Calculated properties

crystal	space group	system	method	remark	result
Hf2VSe4Te2	P3m1	on the lattice of Hf2SnSe4Te2	PBEsol+DMFT	-	calculated electronic band gap 0.0 eV
ordered Ge0.5Si0.5O2	No. 65	ε_biax = -2% in the (001) plane	r2SCAN	-	ΔE vs. the undeformed cell 11.83 meV per atom; average in-plane stress (σxx + σyy)/2 (tensile > 0) -10.94 GPa
BaZn2GeAl	No. 107	-	SevenNet-0 (machine-learned potential)	doubtful: it relaxed to a cell whose proportions differ from the given one's by over 8%; without LO-TO splitting	maximum zone-center phonon frequency (no LO-TO splitting) 242 1/cm
Ti2NbRhAl4	No. 47	-	SevenNet-0 (machine-learned potential)	-	VRH shear modulus G 28.42 GPa; modulus of elasticity (Hill average) 80.21 GPa; Poisson's ratio νH in the Hill approximation 0.411; polycrystalline longitudinal sound velocity 5.990 km s⁻¹; transverse sound velocity vt of the polycrystalline aggregate 2.325 km s⁻¹; Debye temperature from elastic constants 312.9 K
AlInGa2As3Sb	No. 38	ε_biax = +4.5% in the (001) plane	r2SCAN+SOC	-	cell volume per atom 27 A^3/atom
ordered Ta0.5Nb0.5Cr2	No. 216	-	HSE06	-	Poisson's ratio νH in the Hill approximation 0.418; polycrystalline longitudinal sound velocity 5.787 km s⁻¹; transverse sound velocity vt of the polycrystalline aggregate 2.172 km s⁻¹; Debye temperature from elastic constants 308.3 K
CaFe2Si2	No. 139	+2% [100] uniaxial strain, lateral dimensions fixed	TPSS	-	average DOS within approximately ±0.2 eV of the Fermi level 0.722 states/eV per atom; spin polarization near the Fermi level -33.35 %; largest atomic spin magnetic moment 1.677 μB
Ba2Bi2O5	No. 46	-	PBEsol	-	cell volume per atom 19 A^3/atom
NbRuRhCu	No. 47	with the lattice vectors of NbRuNiCu	r2SCAN	-	average DOS within approximately ±0.2 eV of the Fermi level 0.862 states/eV per atom; Fermi velocity averaged over the Fermi surface 2.921 10⁵ m/s; polarization-averaged intraband plasma energy 4.661 eV; ⟨ρλ⟩ (orientational average) 8.888 10⁻¹⁶ Ω m²
SnPbGe3Si3	Pm	+1.6% biaxial strain in the (001) plane	SevenNet-0 (machine-learned potential)	-	cell volume per atom 26 A^3/atom
Hg3Mg3ZnSe7	No. 146	-	PET-OMat-S (machine-learned potential)	-	c44 14.20 GPa; ω_max(Γ) of the simulation cell 271.0 1/cm; mixing energy relative to Hg3Zn4Se7 and Hg3Mg4Se7 in the R3 structure 1.550 meV per atom; Poisson's ratio νH in the Hill approximation 0.335; polycrystalline longitudinal sound velocity 3.488 km s⁻¹; transverse sound velocity vt of the polycrystalline aggregate 1.736 km s⁻¹
K2NaBi	No. 194	ε_biax = -1% in the (0001) plane	MACE-MPA-0 (machine-learned potential)	-	softest optical mode frequency at q = 0 (negative if unstable) 31.11 1/cm